First-principles data

| formula | space group | case | functional | remark | result |
|---|---|---|---|---|---|
| ordered Sr0.125Ca0.875 | Fm-3m | La_Sr, 1 of 4 replaced | r²SCAN+SOC | - | substitutional energy 0.3 eV |
| Bi3S4 | R-3m | P_S (3-fold site), 1 of 16 replaced | rVV10 | - | substitutional energy 0.6 eV |
| lead chloride (PbCl2) | Fm-3m | - | r²SCAN+rVV10 | - | lattice parameter along the a axis 6.961 Å |
| AuCuF6 | R-3 | Zn_Au, 1 of 4 replaced | r²SCAN | doubtful: two programs disagree under PBEsol | net μ_spin per cell 0.000 μB; maximum local spin moment 0.001 μB |
| TiCu2 | P6/mmm | Zr_Ti, 1 of 9 replaced | DFT-LDA | doubtful: it includes the strain energy of another functional's geometry | substitutional energy 0.1 eV |
| Ti3VN4 | Cmmm | - | r²SCAN | - | calculated bandgap 0.0 eV |
| RbKNaSb | F-43m | Sn_Sb, 1 of 8 replaced | DFT-LDA | doubtful: it includes the strain energy of another functional's geometry | substitutional energy 1.7 eV |
| Hf2VSnS8 | P2/m | nanosheet, number of layers: 2 | vdW-DF-C09 | - | net spin moment 0.1 Bohr magnetons per atom |
| FeMnPtPd2Ni3 | Pm | - | GGA-PBEsol | - | mixing energy relative to FePt2Pd2Ni3 and FeMn2Pd2Ni3 in the P2/m structure -3.694 meV per atom; ν_VRH 0.309; polycrystalline longitudinal sound velocity 5.342 km s⁻¹; transverse wave speed cT in a polycrystalline solid 2.807 km s⁻¹; Debye temperature (elastic) 400.4 K |
| Ge3Si3N8 | P3 | Ga substituting for Ge (site 1 of 2), 1 in 6 | r²SCAN | - | lattice parameter along the a axis 7.992 Å; unit-cell edge length c 5.828 Å; average distance from the dopant site to its 4 nearest neighbors 1.898 Å; ΔV_atom/V_atom 0.953 % |
| La8P3Se5 | R-3m | neutral P_Se (site 3 of 3), 32-atom simulation cell | r²SCAN+rVV10 | - | electronic DOS in a window of about ±0.4 eV centered on the Fermi energy 0.405 states/eV per atom |
| ordered Ga0.25Al0.75As0.625Sb0.375 | Cm | neutral As_Ga (next to 2 As and 2 Sb), 32-atom simulation cell | GGA-PBEsol | doubtful | net μ_spin per cell 0.186 μB; maximum local spin moment 0.027 μB |
| PdPtGe | P4/nmm | (100) surface, 9.6 Å film | GGA-PBEsol | - | γ_surf 1.5 J/m2 |
| Zr3CoNiSi3 | Amm2 | - | r²SCAN | - | lattice parameter along the a axis 12.92 Å; unit-cell parameter b 3.833 Å; unit-cell edge length c 10.01 Å |
| ordered In0.25Ga0.25Al0.5N | Amm2 | neutral V_In, 32-atom simulation cell | HSE | doubtful | calculated widest gap in the density of states around EF 0.805 eV |
| TaAsTe | Immm | - | GGA-PBEsol | - | heat of formation -0.4 eV per atom |
| ordered MgS0.8Se0.2 (100) | I4/mmm | 7.4 Å thick layer | HSE | - | average nearest-neighbor distance 2.471 Å; slab thickness between the outermost nuclei 6.256 Å; smallest interatomic separation 2.422 Å |
| LaPdBi2 | - | (101) film, about 8 Å thick (on the ordered crystal's own axes), with Pb for the outermost Bi | DFT-LDA | - | electronic DOS in a window of about ±0.2 eV centered on the Fermi energy 0.507 states/eV per atom |
| CaCu2Zn2 | I4/mmm | Ga_Zn, 1 of 10 replaced | r²SCAN | - | substitutional energy -0.4 eV |
| Cd2OS | P3m1 | neutral Cd_i, 36-atom simulation cell | r²SCAN | - | calculated E_gap (HOMO-LUMO) 0.000 eV |
| ordered Mg0.25Cd0.75Se | P-43m | - | WC | doubtful: it includes the strain energy of another functional's geometry | mixing energy relative to CdSe and MgSe in the F-43m structure 2.105 meV per atom |
| YB6 | Pm-3m | - | rev-vdW-DF2 | - | electronic DOS in a window of about ±0.4 eV centered on the Fermi energy 0.124 states/eV per atom |
| MnRhAsO | P4/nmm | Cl_O, 1 of 8 replaced | GGA-PBEsol | - | electronic DOS in a window of about ±0.4 eV centered on the Fermi energy 0.289 states/eV per atom; spin polarization P close to the Fermi level -1.56 %; net μ_spin per cell 0.282 μB; maximum local spin moment 3.735 μB |
| Ba2YO3F (100) | P4/nmm | 10.8 Å thick layer | SevenNet-0 (machine-learned potential) | - | γ_surf 0.6 J/m2 |